DFT results

1. Si dangling bond with back-bonds to two Si and one Ge near the interface between SiO₂ and Si₀.₇₅Ge₀.₂₅(110) pseudomorphic to Si, 0.8 Å into the Si0.75Ge0.25 from interface 2, total charge 0, reaction: Si• + H2 → Si-H + H: RPBE (remark: one path at one site in one model; the same calculation in HSE06 missed its lab check) ΔE(∞), reactants and products each at infinite separation 1.47 eV
2. SiO₂/Si(001) interface with a Si dangling bond backed by two Si and one O (model 3), 0.7 Å into the Si from interface 2, total charge 0, reaction: Si• + HF → Si-F + H: r2SCAN+rVV10 (remark: one path at one site in one model; not checked against measurements) ΔE(∞), reactants and products each at infinite separation 0.07 eV